bare monoclinic HfO2(001), surface Hf atom (bonded to 4 O, and to Br of the adsorbate; 0.8 Å below the adsorbate-free surface's top heavy atom) beside reacted HBr (split into Br (on Hf) and H (on O)), coverage 0.95 per nm²; HSE06 ΔSCF on r2SCAN+rVV10 geometries (remark: its lab check passed, but had no case like this; the surface is metastable, as it has a lower form; its calibration, in a metal, may not carry over; other products may be lower; less sure for a transition metal in a compound); Hf 4f7/2 XPS peak position on a binding-energy scale zeroed at the adsorbate-free surface's vacuum level and calibrated with one measured line: 22.03 eV
amorphous InGaZnO_x (In/Ga/Zn molar ratio 2/1/2), In atom (bonded to 6 O; 2.66 Å from the defect) at interstitial H (charge -1; as H on metal; nearest metals Ga at 1.7 Å, Ga at 1.8 Å, In at 2.7 Å, Zn at 3.0 Å and Ga at 3.3 Å); r²SCAN (remark: not checked against measurements; a learned potential made the glass; usually not the lowest form at this charge; without the cell's charged background, about 0.2 eV higher per unit of positive charge; with the core hole its sign may differ); initial-state In 1s core-level shift (CLS) from the mean In binding energy in the defect-free film: -0.11 eV; In 1s BE shift (initial state only, same atom, defective minus pristine): -0.09 eV
aqueous conversion of [Cu(CHN4)(H2O)4]⁺ (square pyramidal, doublet, ligand bound by 1 ring N) to [Cu(CHN4)(H2O)5]⁺ (octahedral, doublet, ligand bound by 1 ring N), balanced by liquid water; ligand, in any protonation state: tetrazolate; ωB97M-V/SMD//B3LYP-D4 with no outer waters (remark: not checked against measurements); standard Gibbs free energy change at 25 °C: 2.8 kJ/mol
O/Cu(111) with 6.1 O atoms nm⁻² adsorbed on the originally clean surface, removal of one surface atom as CuO(g), cell area 0.66 nm²; RPBE//r2SCAN+rVV10 (remark: not checked against measurements; an upper bound); removal energy at the easiest site found, with any ligands taken from the surface: 4.10 eV
platinum (Fm-3m, No. 225), O in an interstitial position, most favorable position, O 4-fold coordinated by Pt; r²SCAN (remark: run without spin, though r2SCAN would give the crystal moments); lowest of the three local vibrational mode energies of O (host atoms fixed): 65 meV; second-lowest of the three local vibrational mode energies of O (host atoms fixed): 65 meV; energy of the highest of the three local vibrational modes of O in a frozen host lattice: 65 meV
gas-phase dissociation InH2(NEtMe) → InH(NEtMe) + H; CCSD(T)//ωB97X-D3(BJ) (remark: not checked against measurements); bond dissociation energy at 0 K: 3.05 eV
amorphous InGaZnO_x (In/Ga/Zn molar ratio 1/2/1), O atom (bonded to 1 In, 1 Ga and 1 Zn; 2.76 Å from the defect) at an O vacancy (charge 0; the missing O was bonded to 3 In; nearest metals In at 1.8 Å, In at 2.0 Å, In at 2.6 Å, Ga at 3.4 Å and Ga at 4.0 Å); LAK on r2SCAN geometries (remark: such values missed their lab check; a learned potential made the glass; includes a lasting rearrangement of the glass); ¹⁷O QCC (C_Q): 5.70 MHz
neutral P atom interacting with a neutral Pt atom in vacuum, spin treatment: unrestricted, state: lowest found; scalar-relativistic r2SCAN; ⟨S²⟩ at 2 Å: 0.76
missing O atom with N added, near the boundary of amorphous Al2O3 on amorphous InGaZn4O7, 2.2 Å into the a-InGaZn4O7 from interface 1; HSE (remark: one site in one model; this method missed its lab check); one third of the trace of the 14N hyperfine tensor A, atom with the most spin, charge state 0: 25.9 MHz
Cl/Ag(111) with 4.6 Cl atoms nm⁻² adsorbed on the originally clean surface, cell area 0.86 nm²; r2SCAN+rVV10; mean Bader charge (added Cl bonded to 3 Ag, in an hcp hollow): -0.52 e; mean Cl-Ag bond length (added Cl bonded to 3 Ag, in an hcp hollow): 2.609 Å
adsorbed Ta(NH2)Cl4 on ε-TaN(10-11) (N termination); RPBE//rev-vdW-DF2 (remark: the same calculation in rev-vdW-DF2 missed its lab check; a bond is so stretched that an adsorbate may be little more than its pieces; some starts fell apart, so it may be short-lived); energy of formation from Ta(s), HCl(g), NH3(g) and H2(g): -5.90 eV
interstitial O in amorphous In-Zn-O with an In/Zn atomic ratio of 1/5, site where the 0 charge state forms a peroxide anion, one O coordinated to three Zn at 1.99, 2.01 and 2.30 Å, the other to two Zn at 1.96 and 2.05 Å; DD-PBE0 (remark: a learned potential made the glass; not checked against measurements, and a related check on crystals missed; a single hole may be bound too weakly; one site in one model); U_eff: -1.05 eV
β-gallium oxide (C2/m, No. 12), B-for-O substitution, at the 4i position with 3 Ga nearest neighbours at 1.91 Å on average; DD-RSH-CAM (remark: this charge state isn't settled); shortest B–O bond length, q = 0: 1.47 angstrom; off-centre displacement of the B atom at charge 0: 0.79 angstrom; shortest B–Ga bond length, q = -2: 1.97 angstrom; off-centre displacement of the B atom at charge -2: 0.41 angstrom; shortest B–Ga bond length, q = -3: 2.01 angstrom; off-centre displacement of the B atom at charge -3: 0.69 angstrom
the gas-phase dissociative ionization e⁻ + HfH(iPr)3 → HfH(iPr)2⁺ (rearranged) + iPr + 2 e⁻; r2SCAN-D4//ωB97X-D3(BJ) (remark: not checked against measurements); thermochemical threshold at 0 K: 8.23 eV
OH-terminated α-cristobalite SiO2(101) bearing 4.9 single Si–OH groups per square nanometer, Al atom (in C6H19AlN3; bonded to 3 N, and to O of the surface) of reacted Al(NMe2)3 (turned into C6H19AlN3 (with H from the slab, on O)), adsorbed at an areal density of 0.61/nm²; r2SCAN ΔSCF on r2SCAN+rVV10 geometries (remark: its lab check passed, but had no case like this; its calibration, in a metal, may not carry over; other products may be lower); Al 2p3/2 XPS peak position on a binding-energy scale zeroed at the adsorbate-free surface's vacuum level and calibrated with one measured line: 79.05 eV
amorphous In-Ga-Zn oxide (In:Ga:Zn = 1:1:2), H atom (neighbours In at 1.72 Å (which has 4 O); nearest O at 2.57 and 2.69 Å; H at 2.10 Å) at an O vacancy holding two H (charge +2; as one H on metal and a hydroxyl; the missing O was bonded to 2 In and 2 Zn; nearest metals In at 2.0 Å, Zn at 2.5 Å, In at 2.8 Å, Zn at 3.1 Å and Zn at 3.5 Å); LAK on r2SCAN geometries (remark: such values missed their lab check, which had only other elements; a learned potential made the glass); ²H quadrupole coupling constant C_Q: 0.069 MHz; asymmetry parameter of the nuclear quadrupole interaction: 0.02